Calculations on B2 TiOs (space group Pm-3m) with PBEsol+SOC yield an intrinsic resistivity at 300 K of 5 uOhm cm.
With r²SCAN+rVV10, we obtain for MgIn2SnAs4 (space group I-42m) (at 300 K) a cubic anharmonic force as a percentage of the harmonic force at classical thermal displacements of 18, a percentage of the inverse lifetime of heat-carrying phonons due to four-phonon collisions of 14 and a percentage contribution of tunneling to thermal conductivity of 1.
With DFT-r2SCAN, we obtain for tetragonal Zr$_{8}$N$_{5}$ (zirconium nitride) (space group P-4m2, tetragonal) an intrinsic resistivity at 300 K of 56 uOhm cm.
Calculations on ScZnGe (space group P63/mmc) with DFT-r2SCAN yield a ħΩ_p of 2.5 eV, a v$_{F}$,rms of 0.50 ×10⁶ m/s, a total density of states at E$_{F}$ (spin up + spin down) of 0.17 per eV per atom, a total e–ph coupling constant of 0.17, a λ$_{tr}$ of 0.17 and a phonon energy ħω where cumulative λ$_{tr}$(ω) reaches λ$_{tr}$/2 of 19 meV.